Q: What does RPBE on r2SCAN+rVV10 geometries give for a shorted capacitor of wurtzite Al0.67Sc0.33N (0001) between Pt(111) electrodes (8 cation planes thick, ordered alloy with zigzag chains of the rarer cation, fcc Pt strained to fit the film, abrupt single-domain model, with 1/3 N added for each outermost cation at its top interface, polarized away from the top interface) (remark: not checked against measurements; includes any change in the interface's reconstruction)?
A: The nitrogen addition energy measured from the stoichiometric interface, with an uncorrected N2 reference at 0 K is 1.21 eV per N added.